Calculated properties

PET-OMat-S (machine-learned potential) run on GeZr3C3Sn (P3m1), at 6 GPa finished: average volume per atom = 17.6 Å^3/atom
PET-MAD-S 1.6 (machine-learned potential) run on Hg7MgS6Se2 (P3m1) finished: second-order elastic constant C44 = 11.51 GPa, polycrystalline Poisson's ratio ν (Hill average) = 0.380, longitudinal sound velocity v_l (polycrystalline) = 3.183 km/s, v_t (polycrystal) = 1.401 km/s, Θ_D (elastic) = 157.8 K
PET-OMAD-S (machine-learned potential) run on BaCaTi2O6 (Fm-3m), +3% biaxial strain in the (110) plane finished: softest optical mode frequency at q = 0 (negative if unstable) = -241.4 cm⁻¹
LDA run on FeCdOS (R3m) finished: electronic DOS in a window of about ±0.2 eV centered on the Fermi energy = 0.655 states/eV per atom, average Fermi velocity = 1.806 10⁵ m/s, DOS spin polarization near E_F = -60.51 %, largest on-site spin moment = 3.427 Bohr magnetons